Simulation summary

Calculations on ordered TiSe$_{0.5}$S$_{1.5}$ in R$\bar{3}$m with r2SCAN+rVV10 yield an average QTAIM charge of Ti of 1.82 e, an average QTAIM charge of Se of -0.79 e and an average QTAIM charge of S of -0.95 e.

Calculations on Ca$_6$MgCu$_2$ in Immm with DFT-r2SCAN yield a minimum Cu–Cu interatomic distance of 2.51 Å, a shortest Ca–Cu distance of 2.94 Å, a shortest Mg–Cu distance of 3.14 Å and a shortest Ca–Mg distance of 3.37 Å.